DFT results

## Sc3SiC (Pm-3m)
LDA results
D(E) averaged from about 0.2 eV below to about 0.2 eV above E_F: 0.438 states/eV per atom

## NiAuCu2 (R3m)
r²SCAN results
D(E) averaged from about 0.2 eV below to about 0.2 eV above E_F: 0.541 states/eV per atom
Fermi-surface average of v_F: 5.547 10⁵ m/s
DOS spin polarization near E_F: -41.59 %
largest on-site spin moment: 0.580 Bohr magnetons

## Sc3NiCu2 (Cmmm), +3% biaxial strain in the (001) plane
r²SCAN results
calculated bandgap energy: 0.0 eV

## In3Ga5Se5S3 (P3m1)
MACE-MPA-0+D3(BJ) (machine-learned potential) results
wavenumber of the lowest-lying optical phonon at the Brillouin zone centre (negative if imaginary): 15.42 cm-1

## PbSnSSe (P2/m), -1% uniaxial strain along [100]
PET-OMat-S (machine-learned potential) results
remark: without LO-TO splitting
highest Γ-point phonon frequency: 196 cm-1

## Ba3In4O9 (R-3)
MACE-MPA-0 (machine-learned potential) results
atomic volume: 16 Å³ per atom

## Ir2ZnAl (P4/mmm)
HISS+SOC results
remark: doubtful
Fermi-surface average of v_F: 11.04 10⁵ m/s

## Eu3InO (Pm-3m)
WC results
total magnetic moment per atom: 4.2 Bohr magnetons per atom

## InGaSe3 (P63/mmc)
LDA results
atomic volume: 24 Å³ per atom

## Sc2SiGeS6 (R3)
r2SCAN+rVV10 results
remark: doubtful: it includes the strain energy of another functional's geometry
formation energy per atom: -1.4 eV/atom

## AgAlSe2 (P3m1), -1.5% biaxial strain in the (0001) plane, other dimensions held
B3PW91 results
calculated bandgap energy: 2.1 eV
expt.: unstrained AgAlSe2 (chalcopyrite, I-42d): band gap 2.55 eV

## LaPt3Al2 (P6/mmm), +6.75% shear strain between [0001] and [11-20]
HSE results
remark: without LO-TO splitting
highest Γ-point phonon frequency: 388 cm-1

## ScMoFe4 (F-43m)
r2SCAN+rVV10 results
remark: doubtful
calculated bandgap energy: 0.0 eV

## TaW4Nb (P-3m1)
BLYP results
formation energy per atom: -0.1 eV/atom

## InZn2Sn (Fm-3m)
GGA-PBEsol results
calculated bandgap energy: 0.0 eV

## LiAsN2 (I-42d)
r²SCAN results
atomic volume: 11 Å³ per atom